{"formula": "MgAg₂SbS₄", "sg": "I4̄2m, No. 121", "xc": "PBEsol", "enthalpy of formation [eV/atom]": -0.4}
{"formula": "Mg₄RhPd₂Au", "sg": "R3̄m, No. 166", "case": "uniaxial strain ∥ [0001]: +2%", "xc": "r2SCAN", "cell parameter a [Å]": 4.448, "lattice parameter c [Å]": 22.36, "density [g/cm³]": 7.932, "average nearest-neighbor distance ⟨dNN⟩ [Å]": 2.715, "shortest Rh–neighbor distance in the first coordination shell [Å]": 2.710, "longest Rh–neighbour distance in the first coordination sphere [Å]": 2.717}
{"formula": "InAl₂P₃", "sg": "Imm2, No. 44", "case": "at 3 gigapascals", "xc": "PET-OMAD-S (machine-learned potential)", "κl,avg (300 K) [W/(m·K)]": 26.26, "average κL at 300 K (isotopically pure) [W/(m·K)]": 26.30}
{"formula": "PdPt₃Te₄", "sg": "C2/m, No. 12", "xc": "r2SCAN", "average DOS within approximately ±0.2 eV of the Fermi level [states/eV per atom]": 0.518}
{"formula": "B19 MoPt", "xc": "PBEsol", "average band velocity magnitude at EF [10⁵ m/s]": 3.758, "Drude plasma energy ħω_p averaged over directions [eV]": 5.120, "orientation-averaged ρλ product [10⁻¹⁶ Ω m²]": 9.052}
{"formula": "ZrTi₂Ag₃Zn₃In₃", "sg": "Cmm2, No. 35", "xc": "PBEsol", "bulk modulus [GPa]": 107}
{"formula": "Si₂Ge₃", "sg": "R3̄m, No. 166", "xc": "MS-B86bl", "calculated smallest valence-to-conduction band gap at the same k-point [eV]": 0.945}
{"formula": "InGa₃Te₂Se₂", "sg": "R3m, No. 160", "case": "(0001)-plane biaxial strain: +1%, cell clamped out of plane", "xc": "rVV10", "remark": "without LO-TO splitting", "ω_max(Γ) [cm-1]": 260}
{"formula": "Ru₃Al₂Sn", "sg": "P3̄m1, No. 164", "xc": "PBEsol", "remark": "without LO-TO splitting", "ω_max(Γ) [cm-1]": 302}
{"formula": "Cu₃Ge", "sg": "Pm3̄m, No. 221", "xc": "PBEsol", "electron-phonon resistivity at 300 K [uOhm cm]": 6}
{"formula": "CuZnAs", "sg": "P63mc", "case": "+2.4% biaxial strain in the (11-20) plane, other dimensions held", "xc": "r2SCAN", "remark": "without LO-TO splitting", "ω_max(Γ) [cm-1]": 216}
{"formula": "VPd2Pt", "sg": "P4/mmm", "xc": "PBEsol+DMFT", "largest paramagnetic-state d-shell local moment at long times [μB]": 1.471, "max. instantaneous d moment [μB]": 2.297, "mass enhancement m*/m": 2.287}
{"formula": "Pb₃CdSeTe₃", "sg": "Amm2, No. 38", "xc": "PET-OMAD-S (machine-learned potential)", "remark": "without LO-TO splitting", "ω_max(Γ) [cm-1]": 136}
{"formula": "GaAlP₂", "sg": "Cm, No. 8", "case": "constrained to the GaAlAs₂ lattice", "xc": "PBEsol", "lowest Γ-point phonon frequency excluding acoustic modes (imaginary reported as negative) [cm-1]": 88.34}
{"formula": "chalcopyrite CuBTe₂", "xc": "LDA", "remark": "doubtful", "electron effective mass [mₑ]": 0.41}
{"formula": "CdHfO₃", "sg": "R3̄, No. 148", "xc": "RPA@r2SCAN", "enthalpy of formation [eV/atom]": -2.8}
{"formula": "TlGaF₄", "sg": "P4/mmm, No. 123", "xc": "HSE06", "remark": "doubtful: two programs disagree under PBEsol", "average volume per atom [Å³/atom]": 16}
{"formula": "Cd₇Sn", "sg": "Fm3̄m, No. 225", "case": "constrained to the Ag₇Sn lattice", "xc": "r2SCAN+SOC", "average DOS within approximately ±0.2 eV of the Fermi level [states/eV per atom]": 0.284}
{"formula": "Li2O", "sg": "Fm-3m", "xc": "PBEsol", "longitudinal wave velocity of the polycrystalline aggregate [km s⁻¹]": 9.294, "polycrystalline shear wave velocity [km s⁻¹]": 5.873, "θD^el [K]": 961.5}
{"formula": "Ba4Cd2Sb3P", "sg": "Cm", "xc": "PBEsol", "hole conductivity effective mass (directional harmonic mean) [mₑ]": 0.328}
{"formula": "Li₂GaScO₄", "sg": "P2/m, No. 10", "xc": "MACE-MPA-0 (machine-learned potential)", "lowest Γ-point phonon frequency excluding acoustic modes (imaginary reported as negative) [cm-1]": 116.7}
{"formula": "NbO", "sg": "Pm3̄m, No. 221", "case": "under biaxial strain of +2% in the (110) plane", "xc": "SevenNet-0 (machine-learned potential)", "remark": "without LO-TO splitting", "ω_max(Γ) [cm-1]": 378}
{"formula": "Co₂Fe₃", "sg": "C2/m, No. 12", "case": "under biaxial strain of +2.4% in the (001) plane", "xc": "PBEsol", "average DOS within approximately ±0.2 eV of the Fermi level [states/eV per atom]": 0.797, "spin polarization around the Fermi energy [%]": -55.84, "highest spin magnetic moment among all atomic sites [μB]": 2.612, "E(ε) − E(0) [meV atom⁻¹]": 16.67, "⟨σ∥⟩ (tension positive) [GPa]": 9.733}
{"formula": "Li₂Ga₂S₂TeSe", "sg": "C2, No. 5", "xc": "PET-OMAD-S+D3(BJ) (machine-learned potential)", "enthalpy of formation [eV/atom]": -0.9}
{"formula": "Sn₃Se₄Te₂", "sg": "P3̄m1, No. 164", "xc": "LDA", "average volume per atom [Å³/atom]": 26}
{"formula": "Ca₂CoZnO₂Se₂", "sg": "P3m1, No. 156", "xc": "HLE17", "remark": "not the ground state", "highest spin magnetic moment among all atomic sites [μB]": 2.419}
{"formula": "SnFBr", "sg": "C2/m, No. 12", "case": "at 2 gigapascals", "xc": "LDA", "remark": "without LO-TO splitting", "ω_max(Γ) [cm-1]": 271}
{"formula": "HfWO₄", "sg": "I4₁md, No. 109", "xc": "PBEsol", "stiffness matrix element C33 [GPa]": 372.3, "stiffness matrix element C44 [GPa]": 90.24, "Hill-averaged Poisson ratio": 0.341, "longitudinal wave velocity of the polycrystalline aggregate [km s⁻¹]": 6.109, "polycrystalline shear wave velocity [km s⁻¹]": 2.998, "θD^el [K]": 440.7}
{"formula": "SrMgSF₂", "sg": "P4mm, No. 99", "xc": "r2SCAN", "remark": "without LO-TO splitting", "ω_max(Γ) [cm-1]": 391}
{"formula": "Ga4P2AsSb", "sg": "P-4m2", "xc": "PBEsol", "calculated band gap [eV]": 0.4}
{"formula": "InGa₆As₅Sb₂", "sg": "Imm2, No. 44", "case": "at 4.5 gigapascals", "xc": "PET-OMat-S (machine-learned potential)", "lowest Γ-point phonon frequency excluding acoustic modes (imaginary reported as negative) [cm-1]": 23.17}
{"formula": "CuHf₂Sb₃", "sg": "P4̄m2, No. 115", "xc": "PET-OMat-S (machine-learned potential)", "lowest Γ-point phonon frequency excluding acoustic modes (imaginary reported as negative) [cm-1]": 63.10}